## hexagonal LiSrP (P63/mmc), temperature: 600, bands: hse06, carriers: electrons, doping: 19
phonons at Γ and the response to a field (r2SCAN) results
low-frequency dielectric constant used as input to AMSET: 19.7
effective energy of the polar optical phonons: 34 meV

## BeICl (Cmmm), temperature: 300, bands: hse06, carriers: holes, doping: 19
phonons at Γ and the response to a field (r2SCAN+rVV10) results
low-frequency dielectric constant used as input to AMSET: 4.3
effective energy of the polar optical phonons: 66 meV